Calculated properties

compound; space group; case; method; cell volume per atom [Å3/atom]
Ge₄SSe₂Te; I4̄m2; -; PBEsol; 22.1
MnPt₇; I4/mmm; +2.25% uniaxial strain along [001]; PET-OMat-S (machine-learned potential); 15.5
CrRh₂Te₄; C2/m; -2% biaxial strain in the (100) plane; PBEsol; 21.3
C11b Cr₂Al; -; at 4 GPa; HSE06; 12.0
Mg₂Y₃; P4/mmm; at 6 GPa; PET-OMAD-S (machine-learned potential); 24.3
RuRh₂In₃; I4/mmm; I4/mmm order with 56% unlike pairs; PBEsol; 16.2
CoCuAl; I4mm; -; PBEsol; 11.5
Sc₂FeAlC; P4/mmm; at 12 GPa; HSE06; 13.7
CsMgP; P4/nmm; -; r2SCAN+D4; 28.9
Li₂CuAsS₄; Pc; -; PBEsol; 19.5
W₅Cr₄; I4/mmm; -; r2SCAN; 14.0
Ge₄SSe₃; Pm; +1% uniaxial strain along [010]; r2SCAN+rVV10; 23.1